Calculated properties

Crystal, Symmetry, Method, net spin moment [Bohr magnetons per atom], experiment
Cr2Co3Ir3, P-6m2, r2SCAN, 0.2, -
FeTaTe2, Cm, r2SCAN+rVV10, 0.0, -
Cr4RhIr3, Pmma, r2SCAN, 0.0, -
tetragonal MgMn2O4, -, r2SCAN+U, 0.0, "MgMn2O4 (phase not stated): saturation moment per atom 0.029 μB (4.2 K, approximate)"